We ran transition-state theory on r2SCAN+rVV10 on the reaction SiMe3(NHSiMe3) → hmds* + H* (by N-H scission; SiMe3(NHSiMe3) = hexamethyldisilazane) on bare W(110) (1.13 nm² cell, gas at 10 Pa) (remark: this method missed its lab check on sticking probabilities; assumes that the H is carried off; with estimated vibrations) and found that its common logarithm of the net per-site reaction rate in s⁻¹ at 150 °C, competition from other reactions ignored is 2.2, its common logarithm of the net per-site reaction rate in s⁻¹ at 250 °C, competition from other reactions ignored is 1.2, its common logarithm of the net per-site reaction rate in s⁻¹ at 350 °C, competition from other reactions ignored is 0.5 and its common logarithm of the net per-site reaction rate in s⁻¹ at 450 °C, competition from other reactions ignored is 0.1.